| Crystal | Symmetry | System | Method | Remark | Result |
|---|---|---|---|---|---|
| beta-Ga2O3 | C2/m | Be on Ga's site, charge +1, spin 1, on the Ga site with 4 O at a mean 1.84 Å, about C1 symmetry | DD-PBE0 on HSE06 geometries | a lower, rearranged state exists | spin population summed over all Be atoms -0.01 electrons; spin population summed over all Ga atoms -0.04 electrons; spin population summed over all O atoms 2.05 electrons |
| gallium nitride | - | Be-In pair (Be$_{\mathrm{Ga}}$–In$_{\mathrm{Ga}}$), spin-1/2 center with charge 0 and roughly C1 symmetry | DD-PBE0 on HSE06 geometries | - | spin population summed over all Be atoms 0.01 electrons; spin population summed over all Ga atoms -0.01 electrons; spin population summed over all In atoms 0.00 electrons; spin population summed over all N atoms 1.01 electrons |